Within r²SCAN+rVV10 on r²SCAN geometries, an extra Ni atom in amorphous Zn2SiO4 (mean over cells' lowest sites) (remark: not checked against measurements; a learned potential made the glass; inside a band) is found to have a transition level above valence band (+3/+2) of -0.05 eV.

F on Sb's site in Al2SbAs in P-4m2 (an ordered alloy) was studied in DD-RSH-CAM (remark: a charge may not be stable; spin-orbit coupling matters here, and is left out), where its transition level above valence band (+2/0) equals 0.25 eV and its transition level below conduction band (+2/0) equals 1.18 eV.

Within HSE06, B at the Se position in antimonselite (antimony selenide) (on the 4c site with 5 Sb neighbours at a mean 3.00 Å) (remark: an unsure finite-size correction) is found to have a transition level above valence band (+5/+3) of 0.37 eV and a transition level below conduction band (+5/+3) of 1.07 eV.

A Mo interstitial in ordered inverse spinel zinc orthostannate in P4$_1$22 was studied in HSE06 (remark: a lower state may be missing; the guest may have taken a host atom's site; less sure for a partly filled d or f shell; a charge may not be stable; the host's gap may be too narrow; this method missed its lab check), where its transition level above valence band (+5/+4) equals 0.97 eV and its transition level below conduction band (+5/+4) equals 2.34 eV.

nickel substituted on a Si site at the CSL interface between C54-type TiSi$_2$(001) and Si-terminated 3C-SiC(111) (one solute atom per 0.59 nm², matched at 3:7 surface cells, rotated by 10.7°, SiC strained by 1.6% and 1%, with a the shortest axis and c the longest) was studied in PBEsol (remark: the same calculation in r2SCAN missed its lab check; an idealized interface, with no sites tried inside the SiC; includes a transfer of charge that parted faces wouldn't have), where its Rice-Wang change in the work of separation per solute atom (negative if embrittling) (solute on the SiC fracture surface) equals 2.06 eV.

an O vacancy with added NH near the interface of amorphous SiO2 on amorphous InGaZnO4 (model 2) (3.2 Å into the amorphous InGaZnO4 from interface 1) was studied in HISS (remark: one site in one model; a metastable level in HSE06; the passivant doesn't stay bonded at the defect; the defect moves or rebonds away from this site; includes a wider rearrangement of the stack; the same calculation in HSE06 missed its lab check), where its transition level above valence band of amorphous InGaZnO4 (+2/+1) equals 1.56 eV.

Cr substituting for Si at the 90° Si-core basal Shockley partial in silicon carbide in P6$_3$mc (4H polytype, Burgers vector 1/3⟨1-100⟩, line along ⟨11-20⟩, glide plane (0001), core structure: glide set, with the double-period reconstruction, one defect per 12.3 Å of line) was studied in dielectric-dependent r²SCAN hybrid on r²SCAN geometries (remark: the same calculation in r2SCAN missed its lab check in Si), where its binding energy to the dislocation (positive if they attract, charge 0) equals 0.60 eV.

Within r²SCAN, Pd at the Σ7 symmetric tilt grain boundary of bcc Mo with boundary plane (321) and tilt axis [$\bar{1}$11] (substituting for Mo 1.8 Å from the boundary plane, one solute atom per 0.93 nm²) (remark: this method missed its lab check) is found to have a segregation energy from a substitutional site in bulk Mo (negative if bound) of -0.81 eV.

Within ωB97M-V/SMD//B3LYP-D4, the H$_3$PO$_4$-aided aqueous reaction of water with the SiBN model cluster SiF$_3$-NHBH$_2$ that breaks the Si–N bond (3 further explicit waters, etchant at 1 mol/L, associative path) (remark: this method missed its lab check; no saddle was found, so a constrained structure stands in for it) is found to have a Gibbs energy of the first transition state relative to the separated reactants (Si-O forms, 25 °C) of 50.3 kJ/mol.

the surface reaction Ir(cyclo[C(CHCH$_3$)CHCHCHCH])(cod)(ads) → Ir(cod)(ads) + cyclo[C(CHCH$_3$)CHCHCHCH](ads) on Ir(211) (cod: 1,5-cyclooctadiene) was studied in optB88-vdW//rev-vdW-DF2 (remark: this method puts whole depositions too far uphill; an adsorbate's ring lies on the surface, and has nearly left its metal), where its reaction energy (each species adsorbed separately) equals -1.10 eV.

Within RPBE at r²SCAN's lattice, Ge at the Y position neighboring N at the O position in C-type yttrium oxide (charge +1, C1 symmetry, local vibrational mode: the 2nd highest of 4, mainly a stretch of Ge-N) (remark: its lab check passed, but had no case like this) is found to have a harmonic wavenumber of 632 cm-1.

Within r²SCAN, an extra S atom in amorphous Ti35Al15N50 (mean over cells, without zero-point energy) (remark: not checked against measurements; a site's energy may be too low, if the glass itself settled; a most stable site has a host atom moved to another place, and a lower one may have been missed; the glass itself settled at a site, which makes this unsure; a learned potential made the glass) is found to have a solution energy at the most stable site (per atom, from triplet S2 gas) of -2.79 eV.

Within LDA, polar o-HfO$_2$ with 12.5% of the cations replaced by La, placed by filling adjacent cation planes normal to its b axis in turn, and 3.12% of the O sites vacant for compensation (stress-free, Hf28La4O62 cell, single domain, axis 1 the long one and 3 along the polarization as counted from fluorite) (remark: not checked against measurements) is found to have an elastic constant C44 of 80 GPa, an elastic constant C55 of 72 GPa and an elastic constant C66 of 96 GPa.

An O atom (neighbours Ga at 1.84 Å (which has 4 O), Ga at 1.85 Å (4 O), Zn at 1.93 Å (4 O); 3.76 Å from the defect) at an O vacancy (charge +2; the missing O was bonded to 2 Ga and 1 Zn; nearest metals Ga at 1.9 Å, Zn at 2.0 Å, Ga at 2.7 Å, Ga at 3.3 Å and Zn at 3.4 Å) in amorphous Ga-Zn oxide (Ga:Zn = 1:1) was studied in HSE06 ΔSCF on r²SCAN geometries (remark: not checked against measurements; a learned potential made the glass; without the cell's charged background, about 0.2 eV higher per unit of positive charge), where its core-level O 1s binding-energy shift (relative to its element's mean in the defect-free film) equals 0.23 eV.

Within optB88-vdW//rev-vdW-DF2, the reaction TiF$_4$(gas) + 4 SiH$_3$CH$_3$(gas) ⟶ TiSi$_2$(solid) + 2 SiF$_2$(gas) + 4 H$_2$(gas) + 4 CH$_4$(gas) (remark: this method missed its lab check, putting depositions too far uphill) is found to have an electronic reaction energy of 0.94 eV, a reaction free energy with each gas at 1 bar (200 °C) of -1.73 eV, a reaction free energy with each gas at 1 bar (300 °C) of -2.27 eV and a reaction free energy with each gas at 1 bar (400 °C) of -2.82 eV.

An In atom (bonded to 4 O and 1 H; to 5 O without the defect; 1.87 Å from the defect) at interstitial H (charge -1; as H on metal; nearest metals Zn at 1.7 Å, In at 1.9 Å, Zn at 2.2 Å, Zn at 3.3 Å and In at 3.5 Å) in amorphous phase of In-Ga-Zn-O with 5:1:6 cation stoichiometry was studied in r²SCAN (remark: such values missed their lab check, which had only other elements; a learned potential made the glass; usually not the lowest form at this charge), where its quadrupole coupling C_Q of ¹¹⁵In equals 339 MHz and its field-gradient asymmetry η equals 0.16.